DFT results

Task: estimate the PBEsol on rescaled r2SCAN geometries result for a free-standing (010) nanofilm (thickness 3.22 nm) of orthorhombic ZrSi2 (Cmcm) (21 atomic layers, both faces Si-terminated and cut 2.14 Å above the next Zr layer, 300 K, current along [100]) (remark: not checked against measurements).
Answer: width-normalized ballistic conductance at ΔEF = -0.2 eV 15.5 G₀/nm, width-normalized ballistic conductance at ΔEF = -0.1 eV 15.1 G₀/nm, width-normalized ballistic conductance at ΔEF = +0.1 eV 15.1 G₀/nm and width-normalized ballistic conductance at ΔEF = +0.2 eV 16.5 G₀/nm

Task: estimate the DFT-HSE06 result for interstitial C near the interface of nitrided SiO2 on 4H-SiC(11-20) (5.3 Å into the amorphous SiO2 from interface 2, bonded to 1 O + 1 Si at charge +2, bonded to 1 O + 2 Si at charge -1) (remark: one site in one model).
Answer: total spin magnetisation in charge state -1 1 μ_B, d_min of the C atom (bond to O, q = -1) 1.335 Å, partial charge of the carbon atom from intrinsic atomic orbitals, charge state -1 -0.51 e and largest Hirshfeld-projected spin on any one atom, an C atom, charge state -1 0.46 μ_B

Q: What does HSE06 ΔSCF on r2SCAN+rVV10 geometries give for a Cl atom (in BCl2; bonded to B; one of 2 alike) of reacted BCl3 (split into BCl2 (on O) and CH3Cl (with CH3 from the slab, with no bond to the surface)) on α-cristobalite SiO2(101) surface with 4.9 OCH3 groups per nm² (coverage 0.61 per nm²) (remark: not checked against measurements; other products may be lower)?
A: The Cl 2p3/2 binding energy minus that of Cl bonded to B in gaseous BCl3 is -2.09 eV.

Q: What does DFT-r2SCAN give for wurtzite Zn0.67Mg0.33O with Ce on 4.17% of the cation sites and compensating vacancies on 4.17% of the cation sites (stress-free, one quasi-random Zn28Mg16Ce2O48 cell, lowest unconstrained path found for polarization reversal in 48 formula units) (remark: not checked against measurements)?
A: The switching barrier Eb is 31.3 meV per formula unit.